B2CS (R3m, no. 160) was studied in PET-MAD-S 1.6 (machine-learned potential), where its atomic volume equals 9.1 Å3/atom.

An isolated sheet of Tl4O3 (strained -2% along both in-plane axes) was studied in HSE06@PBE, where its calculated band-gap energy equals 1.42 eV.

Within PBE+D3(BJ), InVAs2I2 (Cm) is found to have a mass density of 5.710 g/cm3, a mean nearest-neighbour (NN) spacing of 2.616 Å, a unit-cell edge length a of 15.06 Å, a b of 3.793 Å, a c-axis lattice parameter of 6.165 Å and a lattice angle β of the conventional cell of 109.9 deg.

Within PBEsol, Ga2NP (R3m) (on the lattice of Al2NP) is found to have a mean nearest-neighbour (NN) spacing of 2.043 Å and a mean first-shell distance ⟨R⟩ for the Ga site of 2.032 Å.

Within LDA, AuSb2GaTe5 (P-3m1) (P-3m1 order with 33% unlike pairs) (remark: doubtful: it includes the strain energy of another functional's geometry) is found to have an E_f of -0.06 eV per atom.

TaTi3Si4 (Pmmm, no. 47) (uniaxially strained by -1% along [001]) was studied in PET-OMat-S (machine-learned potential), where its strain energy per atom equals 0.658 meV per atom and its uniaxial normal stress (compression negative) equals -1.444 GPa.

Hf3TiO8 (Amm2) was studied in PBEsol, where its unit-cell edge length a equals 3.522 Å, its b equals 7.036 Å, its c-axis lattice parameter equals 10.33 Å, its mass density equals 9.229 g/cm3 and its mean nearest-neighbour (NN) spacing equals 1.998 Å.

Within PBE, K2NiF4 (I4/mmm) (remark: not the ground state) is found to have a maximum spin magnetic moment on a single atom of 1.724 μB. In the lab, it shows an ordered moment of 2 μB (K2NiF4 type, for Ni).

Within PBEsol, Ti2AlCu (P4/mmm) is found to have a mass density of 5.254 g/cm3, a mean nearest-neighbour (NN) spacing of 2.699 Å, a unit-cell edge length a of 2.791 Å, a c-axis lattice parameter of 7.558 Å and a mean distance d_avg of the 8 nearest atoms from the Al site of 2.794 Å.

In2PAs (P3m1) was studied in HSE06, where its calculated band-gap energy equals 0.42 eV.

Within PBE, an isolated sheet of Mo3WS8 (strained +0.8% along both in-plane axes) is found to have an electron affinity of 4.30 eV.

W2S3Se (P2_1/m, no. 11) was studied in GFN1-xTB (tight binding) (remark: doubtful: it relaxed to a cell whose proportions differ from the given one's by over 8%), where its relative energy vs. Pmm2 ordering equals 5.084 meV per atom.

VHfCN (R3m, no. 160) (-1.5% equibiaxial strain in (0001)) was studied in revPBE, where its DOS within ~0.2 eV of EF equals 0.411 states/eV per atom and its mean carrier speed at the Fermi energy equals 4.223 10⁵ m/s.

K4CdAsP (R3m) was studied in HSE06@PBE, where its calculated Eg (direct) equals 1.402 eV.

Within r2SCAN, LuYAl2O6 (R32, no. 155) is found to have a harmonic average of the effective mass of holes over crystal directions of 0.936 m_e.

W6PtAl (Pm-3) (+1.5% biaxial strain in the (001) plane, other dimensions held) was studied in revPBE, where its DOS within ~0.2 eV of EF equals 0.454 states/eV per atom.

cubic PbTiO3 (initial space group: Pm-3m) was studied in PBE, where its lowest zone-centre optic mode frequency (negative when imaginary) equals -181.3 cm^-1 and its average ε∞ equals 8.534. Experiment gives PbTiO3 (P4mm) an electronic permittivity of 6.25.

Within GFN1-xTB (tight binding), PbSi3C2Ge2 (Pm) is found to have a calculated band-gap energy of 0.15 eV.

Within PET-OMat-S (machine-learned potential), RuPtNi2Ge4 (Pm, no. 6) (remark: without LO-TO splitting) is found to have a highest phonon wavenumber at q = 0 (without LO–TO splitting) of 258 cm^-1.

Within PBEsol, Sc3GaAl2N6 (Amm2, no. 38) is found to have an electron effective mass m* of 0.62 m_e.

Ga2PAs (P3m1, no. 156) was studied in PBE (remark: doubtful: it includes the strain energy of another functional's geometry), where its E_f equals -0.34 eV per atom.

B2 CoGa (constrained to the CoAl lattice) was studied in PBE, where its net magnetization equals 0.00 μ_B/atom.

4H-SiC (P6_3mc, no. 186) (+0.5% equibiaxial strain in (0001)) was studied in SCAN, where its harmonic average of the effective mass of holes over crystal directions equals 0.583 m_e. Experimentally, unstrained SiC (4H, P63mc) has a hole mass of 1 m_e (300 K).

Within PBE0@PBE, BaCdBiF (P4/nmm, no. 129) (uniaxially strained by +2% along [001]) is found to have a calculated Eg (direct) of 1.510 eV.

InPbTe (R-3m, no. 166) (external pressure of 1.5 GPa) was studied in rev-vdW-DF2, where its relative volume variation equals -5.248 %.

Within r2SCAN, Ag2Bi (P6/mmm, no. 191) is found to have a DOS within ~0.2 eV of EF of 0.392 states/eV per atom and a mean carrier speed at the Fermi energy of 8.762 10⁵ m/s.

Within r2SCAN, a sheet of NbSnS4 (+1.5% uniaxial strain in its plane, at right angles to a shortest lattice vector) is found to have a work function of 5.73 eV.

Mg4SnN4 (P-43m, no. 215) was studied in PET-MAD-S 1.6 (machine-learned potential), where its lowest zone-centre optic mode frequency (negative when imaginary) equals 199.5 cm^-1.

Within revTPSS, Hg5MnSe2Te4 (Cm) is found to have a net magnetization of 0.42 μ_B/atom.

Within PBE+D3(BJ), Si4CGe3 (Amm2) (+1.6% uniaxial strain along [010]) is found to have a strain energy per atom of 2.442 meV per atom and a uniaxial normal stress (compression negative) of 2.556 GPa.

Within PBE, Ge3Si3N8 (C2, no. 5) (ε = +2.4% along [001], all other strain components zero) is found to have a calculated band-gap energy of 2.96 eV.

BaSrTi2O6 (P4mm, no. 99) (ε = +2.4% along [100], all other strain components zero) was studied in PBE, where its mean nearest-neighbour (NN) spacing equals 2.084 Å, its shortest O–X distance (X in the first shell) equals 1.803 Å and its d_max from O to its first coordination shell equals 2.034 Å.